Calculated properties

We ran r²SCAN on Al2Pt2MgY in P-3m1 and found that its CIELAB lightness is 78, its a* coordinate in CIELAB color space is 3, its b* coordinate in CIELAB colour space is 16 and its C* (CIELAB color) is 17.
We ran r²SCAN on Zr3TcZn2 in P4/mmm and found that its CIELAB lightness is 78, its a* coordinate in CIELAB color space is 0.00, its b* coordinate in CIELAB colour space is 1 and its C* (CIELAB color) is 1.
When GaIn2Mg8 in Immm is calculated with r²SCAN, the CIELAB lightness is 91, the a* coordinate in CIELAB color space is 0.00, the b* coordinate in CIELAB colour space is -2 and the C* (CIELAB color) is 2.
We ran r2SCAN+rVV10 on PtBaAs in I4_1md and found that its CIELAB lightness is 71, its a* coordinate in CIELAB color space is -2, its b* coordinate in CIELAB colour space is 12 and its C* (CIELAB color) is 12.
We ran r²SCAN on Zn3PtSc in P2_1/m and found that its CIELAB lightness is 80, its a* coordinate in CIELAB color space is 2, its b* coordinate in CIELAB colour space is 3 and its C* (CIELAB color) is 4.
When PtPd2La3 in Cmmm is calculated with r²SCAN, the CIELAB lightness is 77, the a* coordinate in CIELAB color space is -8, the b* coordinate in CIELAB colour space is 5 and the C* (CIELAB color) is 10.
We ran r²SCAN on GaTi3B4 in Pmmm and found that its CIELAB lightness is 76, its a* coordinate in CIELAB color space is 1, its b* coordinate in CIELAB colour space is 6 and its C* (CIELAB color) is 7.
When BiSbTe2 in P3m1 is calculated with r2SCAN+rVV10, the CIELAB lightness is 84, the a* coordinate in CIELAB color space is -1, the b* coordinate in CIELAB colour space is -1 and the C* (CIELAB color) is 1.
We ran r²SCAN on NiGeAs4 in P21/c and found that its CIELAB lightness is 81, its a* coordinate in CIELAB color space is -1, its b* coordinate in CIELAB colour space is -1 and its C* (CIELAB color) is 1.
We ran r²SCAN on GaZn16Mg2 in R3m and found that its CIELAB lightness is 92, its a* coordinate in CIELAB color space is -1, its b* coordinate in CIELAB colour space is -1 and its C* (CIELAB color) is 1.
When Zr2YP3 in Immm is calculated with r²SCAN, the CIELAB lightness is 63, the a* coordinate in CIELAB color space is 0.00, the b* coordinate in CIELAB colour space is -6 and the C* (CIELAB color) is 6.
When ErZn3 in Pnma is calculated with r²SCAN, the CIELAB lightness is 79, the a* coordinate in CIELAB color space is 2, the b* coordinate in CIELAB colour space is 0.00 and the C* (CIELAB color) is 2.
When ZnNi2Hf in P6_3/mmc is calculated with r²SCAN, the CIELAB lightness is 77, the a* coordinate in CIELAB color space is 3, the b* coordinate in CIELAB colour space is 9 and the C* (CIELAB color) is 9.
When PdSc2Si3 in Fmmm is calculated with r²SCAN, the CIELAB lightness is 77, the a* coordinate in CIELAB color space is -2, the b* coordinate in CIELAB colour space is 4 and the C* (CIELAB color) is 4.
When Y4SiS3 in I4/mmm is calculated with r²SCAN, the CIELAB lightness is 61, the a* coordinate in CIELAB color space is -2, the b* coordinate in CIELAB colour space is 2 and the C* (CIELAB color) is 3.
We ran r²SCAN on Pt2Sc2Si3 in Cmcm and found that its CIELAB lightness is 74, its a* coordinate in CIELAB color space is 1, its b* coordinate in CIELAB colour space is 1 and its C* (CIELAB color) is 1.
When VTi4B6 in Cmmm is calculated with r²SCAN, the CIELAB lightness is 74, the a* coordinate in CIELAB color space is 3, the b* coordinate in CIELAB colour space is 3 and the C* (CIELAB color) is 4.
When Ga2AgPdSr in I-4m2 is calculated with r²SCAN, the CIELAB lightness is 85, the a* coordinate in CIELAB color space is -4, the b* coordinate in CIELAB colour space is 7 and the C* (CIELAB color) is 8.
When Pt6MnNb in P4/mmm is calculated with r²SCAN, the CIELAB lightness is 83, the a* coordinate in CIELAB color space is -1, the b* coordinate in CIELAB colour space is 0.00 and the C* (CIELAB color) is 1.
We ran r²SCAN on Zn2Au3Ag2 in Immm and found that its CIELAB lightness is 86, its a* coordinate in CIELAB color space is 3, its b* coordinate in CIELAB colour space is 5 and its C* (CIELAB color) is 6.
We ran r²SCAN on Pd8Pt2Ga in C2/m and found that its CIELAB lightness is 87, its a* coordinate in CIELAB color space is 1, its b* coordinate in CIELAB colour space is 4 and its C* (CIELAB color) is 4.
We ran r²SCAN on Hg2Rh in P4/mmm and found that its CIELAB lightness is 70, its a* coordinate in CIELAB color space is 6, its b* coordinate in CIELAB colour space is 10 and its C* (CIELAB color) is 12.
When In3AuPt2La3 in P-62m is calculated with r²SCAN, the CIELAB lightness is 78, the a* coordinate in CIELAB color space is 0.00, the b* coordinate in CIELAB colour space is 4 and the C* (CIELAB color) is 4.
When Sc8CAs3S3 in R-3m is calculated with r²SCAN, the CIELAB lightness is 61, the a* coordinate in CIELAB color space is -3, the b* coordinate in CIELAB colour space is -6 and the C* (CIELAB color) is 7.